We ran HSE06 on a Si vacancy near the interface of SiO2 on Si0.75Ge0.25(110) strained to Si (8.5 Å into the Si0.75Ge0.25 from interface 2, at a site bonded to 1 Ge + 3 Si) (remark: one site in one model; a nearby site is lower; a lower state of another sort isn't counted; this method missed its lab check; includes rebonding) and found that its vertical level above valence band of Si0.75Ge0.25 (charge -1 to -2) is 1.06 eV, its relaxation energy after the vertical transition (charge -1 to -2) is 0.19 eV, its vertical level above valence band of Si0.75Ge0.25 (charge -2 to -1) is 0.48 eV, its relaxation energy after the vertical transition (charge -2 to -1) is 0.40 eV and its mass-weighted displacement ΔQ between the charge states (-1/-2) is 6.4 amu^½ Å.
We ran HSE06 on interstitial H near the interface of pseudomorphic Si on Si0.75Ge0.25(001) (depth 2.7 Å in Si0.75Ge0.25 (interface 1), 2-fold Si coordination for q = +1, 1-fold for q = -1) (remark: one site in one model; a metastable level; this method missed its lab check; includes rebonding) and found that its vertical level above valence band of Si0.75Ge0.25 (charge -1 to 0) is 0.15 eV, its relaxation energy after the vertical transition (charge -1 to 0) is 0.28 eV and its mass-weighted displacement ΔQ between the charge states (0/-1) is 5.3 amu^½ Å.